Crystal, Case, Functional, Remark, ΔE‡ relative to the separated reactants [eV]
bare (0001) face of ruthenium, "reaction RuO4 → RuO4* (between the inhibitors) at a full inhibitor layer of 1-octanethiol (bound by OctSH → C8H17S* + ½ H2; 5.7 per nm²), cell footprint 1.57 nm²", rev-vdW-DF2//r2SCAN+rVV10, "not checked against measurements; the inhibitors move aside, over an unknown barrier; the top may be a constrained point on the way into the layer", 0.34